Simulation summary

Task: estimate the DFT (r2SCAN) result for Sc₂FeGeSi (C2/m).
Answer: elastic constant (C46) 1.7 GPa